Calculated properties

the reaction Al(CH3)2(Cp)* → Al(CH3)(Cp)* + CH3* on Al-terminated RuAl(100) was studied in RPBE//rev-vdW-DF2 (remark: this method puts whole depositions too far uphill), where its ΔEr (each adsorbed species calculated separately) equals 0.00 eV.
Within HSE06 on r2SCAN geometries, an O atom (bonded to 2 In and 1 Ga; 2.88 Å from the defect) at interstitial H (charge -1; as a hydroxyl; nearest metals Ga at 2.5 Å, In at 2.8 Å, Zn at 3.1 Å, Ga at 3.2 Å and Zn at 5.4 Å) in InGaZnO4 (amorphous, low density, 5.24 g/cm³) (remark: such values missed their lab check; a learned potential made the glass; it may ionize in a larger cell; metals trap two of the electrons, and in HSE06 such forms are almost never as stable as charge +1; includes a lasting rearrangement of the glass) is found to have a C_Q (e²qQ/h) of ¹⁷O of 4.24 MHz.
Within LAK on r2SCAN geometries, an O atom (bonded to 2 In and 1 Ga; 2.88 Å from the defect) at an O vacancy holding one H (charge -1; as H on metal; the missing O was bonded to 2 In, 1 Ga and 1 Zn; nearest metals In at 2.1 Å, Zn at 2.1 Å, Ga at 2.1 Å, In at 2.2 Å and Zn at 3.3 Å) in amorphous In-Ga-Zn oxide (In:Ga:Zn = 2:1:3) (remark: such values missed their lab check; a learned potential made the glass; metals trap two of the electrons, and in HSE06 such forms are almost never as stable as charge +1; includes a lasting rearrangement of the glass) is found to have a C_Q (e²qQ/h) of ¹⁷O of -5.12 MHz.
atomic H adsorbed on Si(111), with one OH on each top Si atom (0.87 adsorbates per nm²) was studied in r2SCAN+rVV10 (remark: not checked against measurements; an idealized termination; a bond of the surface opens), where its adsorption energy E_ads (negative = exothermic) equals -1.16 eV and its E(adsorbate/surface) − E(surface) − ½E(H2) equals 1.18 eV.
The reaction Si-O + HF → Si-F + H-O of one molecule with one Si-O bond in amorphous Si4O5N2 network (site selected for a low-energy activated complex, Si–O distance 1.64 Å, first shell of 3 O and 1 N for the attacked Si and 2 Si for the leaving O, Si–O–Si = 94°) was studied in r2SCAN+rVV10 (remark: this method missed its lab check on reaction energies; a learned potential made the glass), where its energy change on reaction, starting from the free gas and the gas-free glass (negative when favoured) equals -1.26 eV.
NbI5 + CH3 → NbI4 + CH3I (abstraction, gas phase) was studied in ωB97X-D3(BJ), where its activation entropy ΔS‡ at 298 K and 1 bar for the doublet pathway from isolated reactants equals -112.0 J/(mol K) and its ΔZPE‡ (doublet, relative to separated reactants) equals 5.7 kJ/mol.
Within RPBE on rescaled PBEsol geometries, the close-packed A-step edge (square microfacet) on the (111) face of CoSi2 (CaF2 structure, single-trilayer step on unreconstructed (112) vicinal, complete Si/Co/Si terraces of width 8.7 Å, minimum-energy PBEsol edge termination at the center of the chemical potential window, 5-coordinate Si as its least coordinated site, 1 additional Si per edge repeat compared with bulk plus terraces) (remark: such dipoles came out smaller than the few measured ones) is found to have an electric dipole moment of one repeat length of step (positive for work function change ΔΦ < 0) of 0.252 D.
Within HSE06 hybrid DFT, a Cd_Al center in wurtzite AlN (P6_3mc, No. 186) is found to have a shortest Cd–N separation, defect charge +1 of 2.06 angstrom, an off-center distance of the Cd dopant, charge state +1 of 0.09 angstrom, a shortest Cd–N separation, defect charge 0 of 2.12 angstrom, an off-center distance of the Cd dopant, charge state 0 of 0.06 angstrom, a shortest Cd–N separation, defect charge -1 of 2.15 angstrom and an off-center distance of the Cd dopant, charge state -1 of 0.02 angstrom.
Within GGA-PBEsol, GaN (wurtzite), Sc content 50% of cation sites ((0001) film, εxx = εyy = +3%, single SQS cell (Ga24Sc24N48)) (remark: not checked against measurements) is found to have a thickness-extensional coupling factor squared, k_t² of 44.1 %.
A C atom (bonded to 3 H and B; one of 3 alike) of intact adsorbed BMe3 on β-Si3N4(0001) termination carrying 6.0 NH2 + 6.0 NH per nm² (adsorbate coverage of 0.67 per nm²) was studied in HSE06 ΔSCF on r2SCAN+rVV10 geometries (remark: its lab check passed, but had no case like this), where its carbon 1s ionisation energy referred to the adsorbate-free surface's vacuum level after calibration against a single measured line equals 287.04 eV.
the surface reaction (CH3)3CNH(ads) → (CH3)3CN(ads) + H(ads) on the Mo/N-terminated (001) plane of β-Mo2N was studied in optB88-vdW//rev-vdW-DF2 (remark: the same calculation in rev-vdW-DF2 missed its lab check), where its Ea from the adsorbed reactant equals 1.05 eV.
Within optB88-vdW//rev-vdW-DF2, an adlayer of CHC on Al-terminated Al3Ta(110) (1.4 nm² cell) (remark: not checked against measurements; the surface itself rearranges) is found to have an adsorbate formation energy averaged over the layer, 2.9 nm⁻², with chemical potentials set by CH4(g) and H2(g) of 3.06 eV, an adsorbate formation energy averaged over the layer, 4.3 nm⁻², with chemical potentials set by CH4(g) and H2(g) of 3.03 eV and an adsorbate formation energy averaged over the layer, 7.2 nm⁻², with chemical potentials set by CH4(g) and H2(g) of 3.15 eV.
Within ωB97M-V//ωB97X-D3(BJ), the gas-phase reaction ZrH3(SH)⁻ → ZrH3 + SH⁻ (remark: not checked against measurements) is found to have a dissociation energy (T = 0 K) of 2.96 eV.
Within HSE06 on r2SCAN+rVV10 geometries, La-doped layered hexagonal Al0.75Sc0.25N (4.17% of cation sites, layers held flat) (fully relaxed, single Al34Sc12La2N48 SQS) (remark: this method missed its lab check) is found to have a theoretical Eg (counting any defect levels) of 3.0 eV.
Within rev-vdW-DF2, loss of the cyclic C(CHCH3)CHCHCHCHCH ligand from adsorbed Ru(cyclo-C(CHCH3)CHCHCHCHCH) to the Ru(10-11) surface, leaving Ru* (remark: this method puts whole depositions too far uphill) is found to have a ΔEr (each adsorbed species calculated separately) of -0.20 eV.
Within rev-vdW-DF2, the reaction cyclo[C(CH2CH3)(SiCl3)CHCHCHCH]* → (EtCp)* + SiCl3* on Ru/Si-terminated CsCl-type RuSi(110) (remark: this method missed its lab check; a much lower path may exist) is found to have an Ea from the adsorbed reactant of 1.31 eV and a transition-state energy relative to the gas-phase reactant of 0.31 eV.
Within rev-vdW-DF2, CH3NHCH2CH2 adsorbed on Ni(111) is found to have a net adsorbate charge (Bader partitioning of the electron density) of -0.09 e, a ΔWF on adsorption, 0.85 nm² per adsorbate of -1.22 eV and a highest-frequency harmonic mode of the adsorbate of 3295 1/cm.
C40 TaSi2 (P6422) was studied in optB88-vdW, where its (V − V_rev-vdW-DF2)/V_rev-vdW-DF2 for the relaxed structures equals 1.3 %.
Within GGA-PBEsol, tetragonal (P42/nmc) ZrO2 with Ce on 6.25% of the cation sites (clamped to the polar phase's (111) plane at -2% biaxial strain, in its own lowest orientation, one quasi-random Zr30Ce2O64 cell) (remark: the same calculation in r2SCAN+rVV10 missed its lab check; functionals disagree widely) is found to have an average clamped static dielectric constant of 48.5, a static permittivity normal to the film at fixed strain, with its fourfold axis at about 55° to the film's normal of 66.2, a minimum principal static dielectric constant (clamped, constant strain) of 20.8, a middle principal static relative permittivity at fixed strain of 41.5 and a maximum principal value of the clamped static dielectric tensor (constant strain) of 83.1.
The Ga_Si–V_Si pair in zincblende SiGe (atomically ordered alloy, net magnetization 1 μB/cell (q = -2), 0 μB/cell (q = -3)) was studied in HSE06 hybrid DFT (remark: the same atoms are lower as another defect; the pair isn't bound at some charges; such values missed their lab check), where its luminescence band width at 0 K for capture of a hole by the defect with charge -3 equals 0.10 eV.
dissociative electron attachment to gas-phase YHCl2 yielding Cl⁻ and YHCl was studied in r2SCAN-D4//ωB97X-D3(BJ) (remark: not checked against measurements), where its thermochemical threshold at 0 K equals 1.78 eV.
The N_O–V_O pair in cubic Sc2O3 (charge +1, atom: O with 4 Sc at 1.97 to 2.21 Å, 4.3 Å from the defect) was studied in r2SCAN meta-GGA, where its net Bader charge on O in the ground state equals -1.35 e and its O Bader charge variation ΔQ with respect to the perfect lattice equals 0.03 e.
Within r2SCAN ΔSCF, a C_Al center in corundum (Al2O3) (charge -1, atom: C with 3 O at 1.50 Å and 1 Al at 2.10 Å, part of the defect) (remark: such values missed their lab check; less sure, as charge may have moved towards the hole) is found to have a ΔEB(C 1s) relative to C_Al (q = +1) of -4.66 eV and a C 1s XPS shift due to final-state effects (referenced to carbon substituting for aluminum in the +1 charge state) of -0.03 eV.
Within ωB97M-V//PBE0-D3(BJ), the gas-phase reaction Mo(NtBu)2H(NMe2) → Mo(NtBu)2 + HNMe2 (remark: not checked against measurements; a ground state's spin is unsure) is found to have an enthalpy of reaction at 298 K of 268.2 kJ/mol, a Gibbs energy change on reaction at 298 K and 1 bar of 214 kJ/mol, a Gibbs energy change on reaction at 500 K and 1 bar of 176 kJ/mol and a Gibbs energy change on reaction at 700 K and 1 bar of 138 kJ/mol.